DFT results

crystal, symmetry, system, theory, DOS within ~0.2 eV of E_F [states/eV per atom], elastic strain energy [meV/atom], "average in-plane normal stress (+ tensile, − compressive) [GPa]"
Co2LaB2, "I4/mmm, #139", -1% biaxial strain in the (001) plane, LDA, 0.438, 2.807, -3.542